Simulation summary

Compound & System & Functional & Remark & C_Q(⁷¹Ga) [MHz] \\
\hline
a-InGaZnO$_4$ & Ga atom (bonded to 5 O; 3.93 Å from the defect) at interstitial H (charge -1; as a hydroxyl; nearest metals In at 2.5 Å, Ga at 2.6 Å, Ga at 2.7 Å, In at 2.8 Å and Ga at 2.9 Å) & HSE06 on r2SCAN geometries & such values missed their lab check; a learned potential made the glass; metals trap two of the electrons, and in HSE06 such forms are almost never as stable as charge +1 & -24.2 \\